DFT results

RPBE-D3//r²SCAN+rVV10 gives SiBr4 adsorbed on hydroxylated monoclinic HfO2(-111), with 2.3 terminal OH and 2.3 bridging OH per nm² (coverage 0.76 per nm², intact) (remark: not checked against measurements; partly dissociated, with a bond stretched by over 18%; distant slab atoms move, so it may depend on the cell's size; at best metastable, as a reacted form is lower in r2SCAN+rVV10) an adsorption energy E$_{ads}$ (negative = exothermic) of -0.89 eV.
vdW-DF2 gives NbCl$_{5}$ adsorbed on the clean NiAl(110) surface (coverage 1.08 per nm², intact) (remark: the same calculation in r2SCAN+rVV10 missed its lab check) an adsorption energy E$_{ads}$ (negative = exothermic) of -1.17 eV.
RPA@PBEsol//r²SCAN+rVV10 predicts that BCl$_{3}$ adsorbed on Cl-terminated Si(100)-(2×1) with one Cl per dimer atom (coverage 0.85 per nm², intact) (remark: not checked against measurements) has an adsorption energy E$_{ads}$ (negative = exothermic) of -0.20 eV.
ωB97M-V//r²SCAN+rVV10 predicts that SiMe3Cl adsorbed on α-cristobalite SiO2(101) with 2.4 OSiMe3 and 2.4 OH per nm² (coverage 0.61 per nm², intact) (remark: not checked against measurements; one of several forms of this termination) has an adsorption energy E$_{ads}$ (negative = exothermic) of -0.48 eV.
RPBE gives OH(ads) on clean W(110) (coverage 0.88 per nm², intact) (remark: the same calculation in r2SCAN+rVV10 missed its lab check) an adsorption energy E$_{ads}$ (negative = exothermic) of -3.75 eV.
r²SCAN+rVV10 predicts that MoF$_{6}$ on free-standing monolayer MoS$_{2}$ with 1/16 of the top-layer S atoms removed (coverage 0.72 per nm², intact) (remark: not checked against measurements; the gap nearly closes, so it's sensitive to the cell and method) has an adsorption energy E$_{ads}$ (negative = exothermic) of -0.38 eV.
rev-vdW-DF2 gives NH3 adsorbed on bare Co(0001) (coverage 1.19 per nm², intact) (remark: the same calculation in r2SCAN+rVV10 missed its lab check) an adsorption energy E$_{ads}$ (negative = exothermic) of -0.90 eV.
optB88-vdW//rev-vdW-DF2 predicts that NO on the Si-terminated PtSi(011) surface (axes b < a < c) (remark: the same calculation in rev-vdW-DF2 missed its lab check) has an E$_{ads}$ (negative if bound) of -1.41 eV and an E$_{form}$ (ref. NH$_{3}$(g), H$_{2}$O(g), H$_{2}$(g)) of 2.69 eV.